First-principles data

1. TaNbIr$_{6}$ in #187, +1.5% (0001) biaxial strain: GGA-PBEsol mean atomic volume 15.0 Å³/atom
2. HfSnPt$_{2}$Se$_{8}$ in #10: r2SCAN+rVV10 mean atomic volume 23.8 Å³/atom
3. NaCaSbCl6 in P312: GGA-PBEsol mean atomic volume 27.5 Å³/atom
4. PtNi8 in I4/mmm, spins ferromagnetic: N12 mean atomic volume 11.0 Å³/atom